* Cu2HgSiTeS3 in Cm, no. 8, F-for-Te substitution (FTe): HSE06 E(+/−) - E_VBM 0.84 eV, E_CBM - E(+/−) 0.37 eV
* LaV3O9 in P21/m, no. 11, Cr-for-vanadium substitution (Cr_V), 4f site at (0.44, 0.57, 0.3): r²SCAN with HSE06 band edges E(+/0) - E_VBM 2.05 eV, donor ionization energy (+/0) 2.15 eV
* rhombohedral LAO in R-3c, no. 167, vacancy-Mg pair (VAl–MgAl): r²SCAN (remark: a level of Mg_Al–v_Al may be missing) E(2−/4−) - E_VBM 0.67 eV
* GaAl2P3 in Cc, no. 9, Al vacancy (VAl), 4a site at (0.5, 0.08, 0.5): r²SCAN with HSE06 band edges (remark: further charges may be stable) E(2−/3−) - E_VBM 1.71 eV, E_CBM - E(2−/3−) 0.58 eV
* Lu2ZrO5 in Cmcm, no. 63, Nb-for-Zr substitution (NbZr): r²SCAN with HSE06 band edges E(2−/3−) - E_VBM 5.70 eV, E_CBM - E(2−/3−) 0.10 eV
* Ca3Cu2Zn2As4 in P-3m1, no. 164, La-for-Ca substitution (LaCa), 1a site at (0, 0, 0): HSE06 (remark: further charges may be stable) E(+/0) - E_VBM 0.39 eV, donor ionization energy (+/0) 0.28 eV
* Na2MgSi5O12 pyroxene, Na vacancy (VNa), on the 2e position, fractional coordinates 0, 0.05, 0.25: DD-RSH-CAM (remark: further charges may be stable) E(+/0) - E_VBM 2.10 eV, donor ionization energy (+/0) 7.34 eV
* ordered Hf0.25Zr0.75O2 in I-42m, no. 121, Cr-for-Hf substitution (CrHf): r²SCAN with HSE06 band edges E(2+/+) - E_VBM 1.94 eV, E_CBM - E(2+/+) 3.89 eV, E(+/0) - E_VBM 2.05 eV, donor ionization energy (+/0) 3.78 eV, acceptor ionization energy (0/−) 2.65 eV, E_CBM - E(0/−) 3.18 eV
* amorphous Sc2O3, interstitial Cu atom (Cu_i), average over sites: r²SCAN (remark: the same calculation in HSE06 failed its lab check; a learned potential made the glass) E(3+/2+) - E_VBM 0.57 eV, E(3+/+) - E_VBM 1.02 eV
* Cu6Zn3Sn3Se4S8 in Cm, no. 8, F-for-S substitution (FS), 4b position, fractional coordinates 0.21, 0.24, 0.93: HSE06 E(+/−) - E_VBM 0.61 eV, E_CBM - E(+/−) 0.31 eV
* Hf2RhIrAs2 in Pm, As vacancy, site 1b at 0.62 0.5 0.38: HSE06 E(+/0) - E_VBM 0.49 eV, donor ionization energy (+/0) 0.07 eV
* zinc-blende gallium antimonide in F-43m, no. 216, vacancy-Be pair (VGa–BeGa): r²SCAN (remark: Be_Ga–v_Ga can rearrange into a lower defect) E(2−/3−) - E_VBM 0.30 eV
* Bi2TeS2 in R3m, no. 160, S on the Bi site (SBi), 3a site at (0, 0, 0): HSE06 E(+/−) - E_VBM 0.67 eV, E_CBM - E(+/−) 0.49 eV
* In2AsP in P-4m2, P on In's site: HSE06 E(2+/+) - E_VBM 0.75 eV, E_CBM - E(2+/+) 0.13 eV, E(+/0) - E_VBM 0.88 eV, donor ionization energy (+/0) 0.00 eV
* boron trioxide-II, S-for-O substitution (SO), 4a site at (0, 0.25, 0.93): DD-RSH-CAM E(2+/+) - E_VBM 1.27 eV
* Cu2MgSnTe4 in I-42m, Sb on Sn's site: HSE06 E(+/0) - E_VBM 0.36 eV, donor ionization energy (+/0) 0.57 eV, acceptor ionization energy (0/−) 0.84 eV, E_CBM - E(0/−) 0.09 eV
* cubic diamond (carbon), As-As pair (AsC–AsC): r²SCAN (remark: As_C–As_C(0) is lower with its parts further apart; As_C–As_C(-2) is lower with its parts further apart) E(0/2−) - E_VBM 3.97 eV
* amorphous HfSiO4, Cr on Si's site, mean over sites: r²SCAN (remark: the same calculation in HSE06 failed its lab check; a learned potential made the glass) E(2+/+) - E_VBM -0.02 eV, E(+/0) - E_VBM 0.85 eV, acceptor ionization energy (0/−) 2.45 eV, E(−/2−) - E_VBM 3.85 eV
* kieserite (MgSO4·H2O), O interstitial (O_i): r²SCAN with HSE06 band edges E(2+/+) - E_VBM 0.90 eV
* BaZnSnS4 in Fdd2, no. 43, Ba vacancy (VBa), 8a site at (0, 0, 0.5): r²SCAN+rVV10 with HSE06 band edges (remark: further charges may be stable) E(4+/2+) - E_VBM 0.34 eV, E_CBM - E(4+/2+) 3.07 eV, E(2+/0) - E_VBM 0.40 eV, E_CBM - E(2+/0) 3.01 eV
* 1T-hafnium diselenide, Hf interstitial (Hf_i): HSE06 (remark: further charges may be stable) E(2+/+) - E_VBM 1.13 eV, E_CBM - E(2+/+) 0.05 eV, E(+/0) - E_VBM 1.17 eV, donor ionization energy (+/0) 0.01 eV
* iridium triarsenide in Im-3, no. 204, O-for-As substitution (OAs): HSE06 acceptor ionization energy (0/−) 0.06 eV, E_CBM - E(0/−) 0.70 eV
* Zn2GaPN4 in I-4, interstitial Ga: HSE06 (remark: further charges may be stable) E(3+/2+) - E_VBM 2.36 eV, E_CBM - E(3+/2+) 1.52 eV, E(2+/+) - E_VBM 2.40 eV, E_CBM - E(2+/+) 1.48 eV, E(+/−) - E_VBM 3.33 eV, E_CBM - E(+/−) 0.55 eV
* NaHf2(AsO4)3 in R-3c, no. 167, Nb-for-Hf substitution (NbHf): r²SCAN with HSE06 band edges E(+/−) - E_VBM 3.80 eV, E_CBM - E(+/−) 2.39 eV, E(−/3−) - E_VBM 4.53 eV, E_CBM - E(−/3−) 1.66 eV
* Mg4TiN4 in P-1, interstitial Ti: DD-RSH-CAM E(4+/3+) - E_VBM 1.39 eV, E_CBM - E(4+/3+) 1.86 eV, E(3+/2+) - E_VBM 2.38 eV, E_CBM - E(3+/2+) 0.87 eV
* ZrSnF6 in P2/c, Al on Zr's site: r²SCAN+rVV10 with HSE06 band edges (remark: further charges may be stable) E(3+/+) - E_VBM 0.94 eV, E_CBM - E(3+/+) 4.08 eV
* lutetium pyrogermanate in P-1, no. 2, Sb-for-Ge substitution (SbGe), 2i position, fractional coordinates 0.23, 0.94, 0.35: DD-RSH-CAM E(+/−) - E_VBM 5.29 eV, E_CBM - E(+/−) 1.62 eV
* Ba2ZnO3 in C2/c, no. 15, O interstitial (O_i): r²SCAN with HSE06 band edges (remark: further charges may be stable) E(0/2−) - E_VBM 2.12 eV, E_CBM - E(0/2−) 2.29 eV
* quartz (silicon dioxide) in P3221, no. 154, C-Al pair (CO–AlSi): r²SCAN (remark: Al_Si–C_O(-3) is lower with its parts further apart; Al_Si–C_O(-3) may not be converged) E(2−/3−) - E_VBM 5.71 eV
* HoMoB4 in Pbam, no. 55, B vacancy (VB), Wyckoff site 4h, x = 0.21, y = 0.81, z = 0.5: DD-RSH-CAM (remark: 4f levels left out) E(+/0) - E_VBM 0.13 eV, donor ionization energy (+/0) 0.24 eV
* RhPSe in P213, no. 198, interstitial H atom (H_i): HSE06 E(+/−) - E_VBM 1.19 eV, E_CBM - E(+/−) 0.66 eV
* zinc-blende indium(III) antimonide in F-43m, no. 216, Sb on the In site (SbIn): HSE06 (remark: further charges may be stable) E(2+/+) - E_VBM 0.27 eV, E_CBM - E(2+/+) 0.09 eV